First-principles data

Cs4Sn2Te7 (C2/c) by r²SCAN+rVV10 → splitting of the top two valence bands 0.00 eV
MnNb6W (#139) by r²SCAN → calculated E_g^SOC 0.00 eV
Sr2Pd4Ga3 (Cmce) by r²SCAN → spectral width of the hyperbolic regime 0.00 eV, average imaginary part of the interband relative permittivity (800–2500 nm) 44
La4Mn3O12Ti (#2) by r²SCAN+U → electron DOS effective mass 0.96 m_0, effective DOS N_c (T = 300 K) 2.4e+19 cm^-3, energy of the next same-spin conduction band above the lowest conduction band 0.99 eV, opposite-spin CB edge relative to the overall CB minimum 1.34 eV, effective mass of a hole (m*_h) 1.3 m_0, m_dh* 1.6 m_0
NaPRaS4 (#11) by r²SCAN+rVV10 → ΔE_f -1.27 eV atom⁻¹
BaCoF5 (#19) by r²SCAN+U → ΔE_f -3.10 eV atom⁻¹
Ca3Cu2Ga3 (#63) by r²SCAN → average partial charge on calcium by Bader partitioning 1.33 e, average partial charge on copper by Bader partitioning -0.76 e, average partial charge on gallium by Bader partitioning -0.83 e
FeSi2Y2 (#71) by r²SCAN → minimum Fe–Si interatomic distance 2.38 Å, minimum Y–Si interatomic distance 2.98 Å